First-principles data

At the r2SCAN+rVV10 level, Y4Sb2PTe [P2/m] shows an avg. Bader charge (Y) of 1.75 e, an avg. Bader charge (Sb) of -1.77 e, an avg. Bader charge (P) of -1.98 e and an avg. Bader charge (Te) of -1.46 e.
According to DFT-r2SCAN, Fe6Ge2C [P4/mmm] has a density of electronic states at ε_F of 0.46 per eV per atom.
At the DFT-r2SCAN level, tetragonal Ni₉GaSi₂ [P4/mmm] shows a volume-normalized absorption cross section of a small nanosphere in water (400–700 nm) of 16 μm²/μm³ and a volume-normalized absorption cross section of a small nanosphere in water (700–1350 nm) of 2.4 μm²/μm³.
According to DFT-r2SCAN, NaAgV2O4F4 [P2/c] has a zz component of the Na electric-field-gradient tensor in its principal axis system of 0.56 ×10²¹ V/m², an EFG asymmetry parameter η at the Na site of 0.79, a magnitude of the Na quadrupole coupling constant of 1.40 MHz, a position of the highest-frequency peak in the sodium NQR spectrum of 0.769 MHz, a zz component of the Ag electric-field-gradient tensor in its principal axis system of -2.86 ×10²¹ V/m² and an EFG asymmetry parameter η at the Ag site of 0.27.
At the DFT-r2SCAN level, Ce3Ru2In3 [C2/m] shows a density of electronic states at ε_F of 0.68 per eV per atom.
At the DFT-r2SCAN level, NpC [R-3m] shows an ε″ (interband, 3 eV) of 7.8 and an ε″ (interband, 5 eV) of 9.0.
At the DFT-r2SCAN level, tetragonal TaZnGa₂ [P4/mmm] shows a CIELAB lightness of 75, a color coordinate a* of 4, a CIELAB yellow-blue coordinate b* of 6 and a chroma C* of 7.
According to DFT-r2SCAN, tetragonal U₂RuC₂ [I4/mmm] has a G of 51.2 GPa, a Young's modulus E of 140 GPa, a lateral contraction ratio ν of 0.37, a crystal density of 13.4 g/cm^3, a hydrostatic bulk modulus of 181 GPa and an elastic anisotropy index Aᵁ of 2.4.